Simulation summary

[r²SCAN] In₈Mg₄Ni₃ [P4̄m2, #115]: ΔEf = -0.1 eV per atom